DFT results

Ni4SnGe3 [Pmn21] by r2SCAN -> formation energy -0.2 eV per atom
LiNdSe2 [I41/amd] by r²SCAN+rVV10 -> formation energy -1.9 eV per atom
LuRh2Sb [Fm-3m] by r2SCAN -> formation energy -0.8 eV per atom
Ba2Th3Ge4 [P-3m1] by r2SCAN -> formation energy -0.7 eV per atom
PdPtSi [Pnma] by r2SCAN -> formation energy -0.7 eV per atom
bismuth magnesium titanate [I4mm] by r²SCAN+rVV10 -> formation energy -2.3 eV per atom
Co2P-type MnFeP by PBE -> formation energy -0.6 eV per atom
CdP2H6Br2 [Cmcm] by r²SCAN+D4 -> formation energy -0.3 eV per atom
Ta5Te2S2 [C2/m] by r²SCAN+rVV10 -> formation energy -0.5 eV per atom
sodium orthotantalate [C2/c] by r²SCAN+rVV10 -> formation energy -2.5 eV per atom
Pd6Ge2P [P-62m] by BEEF-vdW -> formation energy -0.5 eV per atom
nickel diselenide [Pnnm] by r²SCAN+rVV10 -> formation energy -0.3 eV per atom; vs measured: NiSe2 (Pa-3): formation enthalpy -26 kcal/mol (298 K)